First-principles data

At the binary-encounter-Bethe (BEB) theory on Hartree-Fock orbitals with an ωB97M-V threshold level, gaseous SO2(OH) (name: hydroxodioxosulfur) (remark: not checked against measurements) shows a total EI cross section (12 eV) of 0.0426 Å², a total EI cross section (15 eV) of 0.215 Å², a total EI cross section (20 eV) of 1.09 Å², a total EI cross section (30 eV) of 3.12 Å², a total EI cross section (50 eV) of 5.28 Å² and a total EI cross section (70 eV) of 6.13 Å².
According to binary-encounter-Bethe (BEB) theory on Hartree-Fock orbitals with an ωB97M-V threshold, gaseous SiFClBrI (name: bromochlorofluoroiodosilane) (remark: not checked against measurements) has a total EI cross section (12 eV) of 0.504 Å², a total EI cross section (15 eV) of 2.37 Å², a total EI cross section (20 eV) of 5.88 Å², a total EI cross section (30 eV) of 10.5 Å², a total EI cross section (50 eV) of 13.9 Å² and a total EI cross section (70 eV) of 14.4 Å².
According to binary-encounter-Bethe (BEB) theory on Hartree-Fock orbitals with an ωB97M-V threshold, gaseous CrOF2 (name: difluorooxochromium) (remark: not checked against measurements; Hartree-Fock's electronic state may differ from DFT's) has a total EI cross section (12 eV) of 0.00413 Å², a total EI cross section (15 eV) of 0.0623 Å², a total EI cross section (20 eV) of 0.626 Å², a total EI cross section (30 eV) of 2.38 Å², a total EI cross section (50 eV) of 4.31 Å² and a total EI cross section (70 eV) of 5.19 Å².
According to binary-encounter-Bethe (BEB) theory on Hartree-Fock orbitals with an ωB97M-V threshold, gaseous MoF2Cl3 (name: trichlorodifluoromolybdenum) (remark: not checked against measurements; its ionization threshold is unsure; Hartree-Fock's electronic state may differ from DFT's) has a total EI cross section (12 eV) of 0.264 Å², a total EI cross section (15 eV) of 1.27 Å², a total EI cross section (20 eV) of 4.09 Å², a total EI cross section (30 eV) of 8.64 Å², a total EI cross section (50 eV) of 12.8 Å² and a total EI cross section (70 eV) of 13.9 Å².
At the binary-encounter-Bethe (BEB) theory on Hartree-Fock orbitals with an ωB97M-V threshold level, gaseous WCl5(SH) (name: pentachloro(sulfanyl)tungsten) (remark: not checked against measurements; Hartree-Fock's electronic state may differ from DFT's) shows a total EI cross section (12 eV) of 0.324 Å², a total EI cross section (15 eV) of 2.40 Å², a total EI cross section (20 eV) of 7.78 Å², a total EI cross section (30 eV) of 15.1 Å², a total EI cross section (50 eV) of 21.1 Å² and a total EI cross section (70 eV) of 22.2 Å².
According to binary-encounter-Bethe (BEB) theory on Hartree-Fock orbitals with an ωB97M-V threshold, gaseous Nb(NtBu)F3 (name: (tert-butylimido)trifluoroniobium) (remark: not checked against measurements; Hartree-Fock's electronic state may differ from DFT's) has a total EI cross section (12 eV) of 0.426 Å², a total EI cross section (15 eV) of 1.29 Å², a total EI cross section (20 eV) of 4.37 Å², a total EI cross section (30 eV) of 10.2 Å², a total EI cross section (50 eV) of 15.8 Å² and a total EI cross section (70 eV) of 17.6 Å².
At the binary-encounter-Bethe (BEB) theory on Hartree-Fock orbitals with an ωB97M-V threshold level, gaseous SiMe3(OAc) (name: (acetato)trimethylsilane) (remark: not checked against measurements) shows a total EI cross section (12 eV) of 0.463 Å², a total EI cross section (15 eV) of 1.57 Å², a total EI cross section (20 eV) of 5.47 Å², a total EI cross section (30 eV) of 11.6 Å², a total EI cross section (50 eV) of 17.1 Å² and a total EI cross section (70 eV) of 18.5 Å².
At the binary-encounter-Bethe (BEB) theory on Hartree-Fock orbitals with an ωB97M-V threshold level, gaseous GeF4(py) (name: tetrafluoro(pyridine)germanium) (remark: not checked against measurements) shows a total EI cross section (12 eV) of 0.136 Å², a total EI cross section (15 eV) of 0.778 Å², a total EI cross section (20 eV) of 2.92 Å², a total EI cross section (30 eV) of 8.10 Å², a total EI cross section (50 eV) of 13.6 Å² and a total EI cross section (70 eV) of 15.6 Å².
According to binary-encounter-Bethe (BEB) theory on Hartree-Fock orbitals with an ωB97M-V threshold, gaseous AuCl(PF3) (name: chloro(trifluorophosphine)gold) (remark: not checked against measurements; Hartree-Fock's electronic state may differ from DFT's) has a total EI cross section (12 eV) of 0.479 Å², a total EI cross section (15 eV) of 1.67 Å², a total EI cross section (20 eV) of 3.98 Å², a total EI cross section (30 eV) of 7.87 Å², a total EI cross section (50 eV) of 11.7 Å² and a total EI cross section (70 eV) of 12.9 Å².
At the binary-encounter-Bethe (BEB) theory on Hartree-Fock orbitals with an ωB97M-V threshold level, gaseous i-C4H10 (name: isobutane) (remark: not checked against measurements) shows a total EI cross section (12 eV) of 0.0639 Å², a total EI cross section (15 eV) of 0.877 Å², a total EI cross section (20 eV) of 3.35 Å², a total EI cross section (30 eV) of 7.14 Å², a total EI cross section (50 eV) of 10.4 Å² and a total EI cross section (70 eV) of 11.1 Å².
At the binary-encounter-Bethe (BEB) theory on Hartree-Fock orbitals with an ωB97M-V threshold level, gaseous SiF3(OtBu) (name: (tert-butoxy)trifluorosilane) (remark: not checked against measurements) shows a total EI cross section (12 eV) of 0.0642 Å², a total EI cross section (15 eV) of 0.517 Å², a total EI cross section (20 eV) of 2.85 Å², a total EI cross section (30 eV) of 7.98 Å², a total EI cross section (50 eV) of 13.2 Å² and a total EI cross section (70 eV) of 15.0 Å².
At the binary-encounter-Bethe (BEB) theory on Hartree-Fock orbitals with an ωB97M-V threshold level, gaseous SiFBr2I (name: dibromofluoroiodosilane) (remark: not checked against measurements) shows a total EI cross section (12 eV) of 0.548 Å², a total EI cross section (15 eV) of 2.83 Å², a total EI cross section (20 eV) of 6.63 Å², a total EI cross section (30 eV) of 11.4 Å², a total EI cross section (50 eV) of 14.9 Å² and a total EI cross section (70 eV) of 15.3 Å².
At the binary-encounter-Bethe (BEB) theory on Hartree-Fock orbitals with an ωB97M-V threshold level, gaseous ZrCl3(O2CH) (name: trichloro(formato)zirconium) (remark: not checked against measurements; Hartree-Fock's electronic state may differ from DFT's) shows a total EI cross section (12 eV) of 0.0470 Å², a total EI cross section (15 eV) of 1.23 Å², a total EI cross section (20 eV) of 4.88 Å², a total EI cross section (30 eV) of 10.1 Å², a total EI cross section (50 eV) of 14.8 Å² and a total EI cross section (70 eV) of 16.0 Å².
According to binary-encounter-Bethe (BEB) theory on Hartree-Fock orbitals with an ωB97M-V threshold, gaseous [TaCl5]2 (name: tantalum pentachloride dimer) (remark: not checked against measurements; Hartree-Fock's electronic state may differ from DFT's) has a total EI cross section (12 eV) of 0.321 Å², a total EI cross section (15 eV) of 2.94 Å², a total EI cross section (20 eV) of 11.6 Å², a total EI cross section (30 eV) of 23.7 Å², a total EI cross section (50 eV) of 33.6 Å² and a total EI cross section (70 eV) of 35.7 Å².
According to binary-encounter-Bethe (BEB) theory on Hartree-Fock orbitals with an ωB97M-V threshold, gaseous In(CH2tBu)Cl2 (name: dichloro(neopentyl)indium) (remark: not checked against measurements) has a total EI cross section (12 eV) of 0.270 Å², a total EI cross section (15 eV) of 2.32 Å², a total EI cross section (20 eV) of 7.38 Å², a total EI cross section (30 eV) of 14.6 Å², a total EI cross section (50 eV) of 20.9 Å² and a total EI cross section (70 eV) of 22.3 Å².
At the binary-encounter-Bethe (BEB) theory on Hartree-Fock orbitals with an ωB97M-V threshold level, gaseous PdOCl (name: chlorooxopalladium) (remark: not checked against measurements; its ionization threshold is unsure; Hartree-Fock's electronic state may differ from DFT's) shows a total EI cross section (12 eV) of 0.327 Å², a total EI cross section (15 eV) of 1.38 Å², a total EI cross section (20 eV) of 3.39 Å², a total EI cross section (30 eV) of 6.15 Å², a total EI cross section (50 eV) of 8.54 Å² and a total EI cross section (70 eV) of 9.15 Å².
According to binary-encounter-Bethe (BEB) theory on Hartree-Fock orbitals with an ωB97M-V threshold, gaseous HfF4(OMe2) (name: (dimethyl ether)tetrafluorohafnium) (remark: not checked against measurements; Hartree-Fock's electronic state may differ from DFT's) has a total EI cross section (12 eV) of 0.0156 Å², a total EI cross section (15 eV) of 0.220 Å², a total EI cross section (20 eV) of 1.79 Å², a total EI cross section (30 eV) of 6.04 Å², a total EI cross section (50 eV) of 10.6 Å² and a total EI cross section (70 eV) of 12.4 Å².
At the binary-encounter-Bethe (BEB) theory on Hartree-Fock orbitals with an ωB97M-V threshold level, gaseous La(OH)3 (name: trihydroxolanthanum) (remark: not checked against measurements; Hartree-Fock's electronic state may differ from DFT's) shows a total EI cross section (12 eV) of 0.150 Å², a total EI cross section (15 eV) of 1.30 Å², a total EI cross section (20 eV) of 3.39 Å², a total EI cross section (30 eV) of 6.36 Å², a total EI cross section (50 eV) of 9.39 Å² and a total EI cross section (70 eV) of 10.4 Å².
According to binary-encounter-Bethe (BEB) theory on Hartree-Fock orbitals with an ωB97M-V threshold, gaseous SiF3(O2CH) (name: trifluoro(formato)silane) (remark: not checked against measurements) has a total EI cross section (12 eV) of 0.00167 Å², a total EI cross section (15 eV) of 0.193 Å², a total EI cross section (20 eV) of 0.883 Å², a total EI cross section (30 eV) of 3.54 Å², a total EI cross section (50 eV) of 6.68 Å² and a total EI cross section (70 eV) of 8.05 Å².
At the binary-encounter-Bethe (BEB) theory on Hartree-Fock orbitals with an ωB97M-V threshold level, gaseous CdCl2 (name: cadmium dichloride) (remark: not checked against measurements) shows a total EI cross section (12 eV) of 0.110 Å², a total EI cross section (15 eV) of 1.49 Å², a total EI cross section (20 eV) of 3.87 Å², a total EI cross section (30 eV) of 6.98 Å², a total EI cross section (50 eV) of 9.65 Å² and a total EI cross section (70 eV) of 10.2 Å².
According to binary-encounter-Bethe (BEB) theory on Hartree-Fock orbitals with an ωB97M-V threshold, gaseous ZnCl2(NMe3) (name: dichloro(trimethylamine)zinc) (remark: not checked against measurements) has a total EI cross section (12 eV) of 0.736 Å², a total EI cross section (15 eV) of 2.73 Å², a total EI cross section (20 eV) of 6.73 Å², a total EI cross section (30 eV) of 12.7 Å², a total EI cross section (50 eV) of 17.9 Å² and a total EI cross section (70 eV) of 19.1 Å².
At the binary-encounter-Bethe (BEB) theory on Hartree-Fock orbitals with an ωB97M-V threshold level, gaseous InCl(OH)2 (name: chlorodihydroxoindium) (remark: not checked against measurements) shows a total EI cross section (12 eV) of 0.0397 Å², a total EI cross section (15 eV) of 0.824 Å², a total EI cross section (20 eV) of 2.86 Å², a total EI cross section (30 eV) of 5.81 Å², a total EI cross section (50 eV) of 8.75 Å² and a total EI cross section (70 eV) of 9.70 Å².
According to binary-encounter-Bethe (BEB) theory on Hartree-Fock orbitals with an ωB97M-V threshold, gaseous C2H3F (name: fluoroethylene) (remark: not checked against measurements) has a total EI cross section (12 eV) of 0.179 Å², a total EI cross section (15 eV) of 0.514 Å², a total EI cross section (20 eV) of 1.32 Å², a total EI cross section (30 eV) of 3.00 Å², a total EI cross section (50 eV) of 4.69 Å² and a total EI cross section (70 eV) of 5.24 Å².
At the binary-encounter-Bethe (BEB) theory on Hartree-Fock orbitals with an ωB97M-V threshold level, gaseous CS (name: carbon monosulfide) (remark: not checked against measurements) shows a total EI cross section (12 eV) of 0.112 Å², a total EI cross section (15 eV) of 0.991 Å², a total EI cross section (20 eV) of 2.31 Å², a total EI cross section (30 eV) of 3.97 Å², a total EI cross section (50 eV) of 5.17 Å² and a total EI cross section (70 eV) of 5.31 Å².
At the binary-encounter-Bethe (BEB) theory on Hartree-Fock orbitals with an ωB97M-V threshold level, gaseous AlMe2Cl (name: chlorodimethylaluminium (DMAC)) (remark: not checked against measurements) shows a total EI cross section (12 eV) of 0.259 Å², a total EI cross section (15 eV) of 1.40 Å², a total EI cross section (20 eV) of 4.50 Å², a total EI cross section (30 eV) of 8.47 Å², a total EI cross section (50 eV) of 11.5 Å² and a total EI cross section (70 eV) of 12.0 Å².
At the binary-encounter-Bethe (BEB) theory on Hartree-Fock orbitals with an ωB97M-V threshold level, gaseous PdCl2 (name: palladium dichloride) (remark: not checked against measurements; Hartree-Fock's electronic state may differ from DFT's) shows a total EI cross section (12 eV) of 0.0812 Å², a total EI cross section (15 eV) of 1.29 Å², a total EI cross section (20 eV) of 3.66 Å², a total EI cross section (30 eV) of 6.96 Å², a total EI cross section (50 eV) of 9.70 Å² and a total EI cross section (70 eV) of 10.3 Å².
According to binary-encounter-Bethe (BEB) theory on Hartree-Fock orbitals with an ωB97M-V threshold, gaseous WCl5(NH2) (name: amidopentachlorotungsten) (remark: not checked against measurements; Hartree-Fock's electronic state may differ from DFT's) has a total EI cross section (12 eV) of 0.185 Å², a total EI cross section (15 eV) of 2.11 Å², a total EI cross section (20 eV) of 7.10 Å², a total EI cross section (30 eV) of 14.1 Å², a total EI cross section (50 eV) of 19.9 Å² and a total EI cross section (70 eV) of 21.1 Å².
According to binary-encounter-Bethe (BEB) theory on Hartree-Fock orbitals with an ωB97M-V threshold, gaseous HfF4(py) (name: tetrafluoro(pyridine)hafnium) (remark: not checked against measurements; Hartree-Fock's electronic state may differ from DFT's) has a total EI cross section (12 eV) of 0.182 Å², a total EI cross section (15 eV) of 0.874 Å², a total EI cross section (20 eV) of 3.29 Å², a total EI cross section (30 eV) of 8.72 Å², a total EI cross section (50 eV) of 14.4 Å² and a total EI cross section (70 eV) of 16.5 Å².
At the binary-encounter-Bethe (BEB) theory on Hartree-Fock orbitals with an ωB97M-V threshold level, gaseous ZnCl2(NHMe2) (name: dichloro(dimethylamine)zinc) (remark: not checked against measurements) shows a total EI cross section (12 eV) of 0.663 Å², a total EI cross section (15 eV) of 2.57 Å², a total EI cross section (20 eV) of 6.11 Å², a total EI cross section (30 eV) of 11.3 Å², a total EI cross section (50 eV) of 15.8 Å² and a total EI cross section (70 eV) of 16.8 Å².
At the binary-encounter-Bethe (BEB) theory on Hartree-Fock orbitals with an ωB97M-V threshold level, gaseous CHF2OCH3 (name: difluoromethyl methyl ether) (remark: not checked against measurements) shows a total EI cross section (12 eV) of 0.0170 Å², a total EI cross section (15 eV) of 0.235 Å², a total EI cross section (20 eV) of 1.15 Å², a total EI cross section (30 eV) of 3.50 Å², a total EI cross section (50 eV) of 6.16 Å² and a total EI cross section (70 eV) of 7.22 Å².
At the binary-encounter-Bethe (BEB) theory on Hartree-Fock orbitals with an ωB97M-V threshold level, gaseous IrHF3 (name: trifluorohydridoiridium) (remark: not checked against measurements; its ionization threshold is unsure; Hartree-Fock's electronic state may differ from DFT's) shows a total EI cross section (12 eV) of 0.0296 Å², a total EI cross section (15 eV) of 0.180 Å², a total EI cross section (20 eV) of 1.03 Å², a total EI cross section (30 eV) of 3.48 Å², a total EI cross section (50 eV) of 6.03 Å² and a total EI cross section (70 eV) of 7.07 Å².
At the binary-encounter-Bethe (BEB) theory on Hartree-Fock orbitals with an ωB97M-V threshold level, gaseous Hf(NCO)4 (name: tetrakis(isocyanato)hafnium) (remark: not checked against measurements; Hartree-Fock's electronic state may differ from DFT's) shows a total EI cross section (12 eV) of 0.183 Å², a total EI cross section (15 eV) of 1.39 Å², a total EI cross section (20 eV) of 4.10 Å², a total EI cross section (30 eV) of 10.1 Å², a total EI cross section (50 eV) of 16.0 Å² and a total EI cross section (70 eV) of 18.1 Å².